First-principles data

[r2SCAN+rVV10] a-Si₃N₄ with an areal density of 4.3 per nm² for NH₂ and 4.3 per nm² for NH, reaction Mo(CO)6 → Mo(CO)5* + CO at a full inhibitor layer of 1,2,4-triazole (bound by triazole + NH2* → C2H2N3* + NH3; 3.4 per nm²), less one molecule per cell,, 1.16 nm² cell (remark: one patch of a glass that a learned potential made; the slab has a lower form): transition-state Bader charge of the reacting N atom = -1.59 e, transition-state Bader charge of the reacting Mo atom = 1.42 e, transition-state Bader charge of the reacting C atom = 1.12 e
[r2SCAN+rVV10] GaN(101̄0) with coadsorbed OH (one on each surface Ga) and H (one on each surface N), etch step *Ga + *NH2 + HF(g) → *Ga-F + NH3(g) (HF turning NH2 into NH3; once the site has reacted with 1 HF), 0.99 nm² cell (remark: the saddle covers only a later part of the step; charges from the smooth valence density): transition-state Bader charge q of the reacting nitrogen atom = -1.43 e, transition-state Bader charge q of the reacting fluorine atom = -0.81 e, transition-state Bader charge q of the reacting hydrogen atom = 0.76 e
[r2SCAN+rVV10] bare Mo(110), reaction pyrrole → NC4H4* + H* (by N-H scission), 1.12 nm² cell: transition-state Bader charge of the reacting N atom = -1.08 e, transition-state Bader charge of the reacting H atom = 0.03 e